First-principles data

calcium hexafluoroplumbate in Fm-3m, no. 225, pressurized to 6 GPa by GGA-PBEsol (remark: without LO-TO splitting) => top optical phonon 638 cm⁻¹
Cd₄Hg₂Se₂TeS₃ in C2, no. 5, pressurized to 4 GPa by Stillinger-Weber (force field) (remark: without LO-TO splitting) => top optical phonon 376 cm⁻¹
MgZn₂Te₃ in Cmc2₁, no. 36 by GGA-PBEsol (remark: without LO-TO splitting) => top optical phonon 277 cm⁻¹
L12 TiPt3 in Pm-3m, -2% uniaxial strain along [111] by PET-OMat-S (machine-learned potential) (remark: without LO-TO splitting) => top optical phonon 179 cm⁻¹
ordered W₀.₅Mo₀.₅Rh in Cmmm, no. 65 by PET-OMAD-S (machine-learned potential) (remark: without LO-TO splitting) => top optical phonon 230 cm⁻¹
zirconium monotelluride in P4/nmm, no. 129, +1.2% (001) biaxial strain by LDA (remark: without LO-TO splitting) => top optical phonon 184 cm⁻¹
Rb₂TeS₂ in Cmc2₁, no. 36, +3% (001) biaxial strain by GGA-PBEsol (remark: without LO-TO splitting) => top optical phonon 314 cm⁻¹
Rh2PdAuNi4Ge4 in I4mm, -0.8% biaxial strain in the (001) plane by GGA-PBEsol (remark: without LO-TO splitting) => top optical phonon 322 cm⁻¹
Cs₂RbAsF₆ in Fm-3m, no. 225 by LDA (remark: without LO-TO splitting) => top optical phonon 522 cm⁻¹
MgTa2S6 in C2/m by MACE-MPA-0 (machine-learned potential) (remark: without LO-TO splitting) => top optical phonon 443 cm⁻¹
Rb₂PbCd₂Se₄ in C2/m, no. 12, uniaxial strain ε = +3% along [010] by r²SCAN (remark: without LO-TO splitting) => top optical phonon 198 cm⁻¹
RhPt₂Sn in P4/mmm, no. 123, +2.4% strain along the [110] axis, no transverse cell relaxation by HSE06 (remark: without LO-TO splitting) => top optical phonon 199 cm⁻¹
TaIr₂Cu in I4/mmm, no. 139, under biaxial strain of +1.6% in the (001) plane, other dimensions fixed by HSE06 (remark: without LO-TO splitting) => top optical phonon 198 cm⁻¹
TaTi₂SiC₄ in P3m1, no. 156, pressurized to 4.5 GPa by PET-OMat-S (machine-learned potential) (remark: without LO-TO splitting) => top optical phonon 761 cm⁻¹
TaRhCoZn in I-4m2, no. 119, pressurized to 5 GPa by r²SCAN (remark: without LO-TO splitting) => top optical phonon 241 cm⁻¹
ordered In₀.₅Al₀.₅Bi in Pmmn, no. 59, in the unit cell of InAlSb₂ by GGA-PBEsol (remark: without LO-TO splitting) => top optical phonon 245 cm⁻¹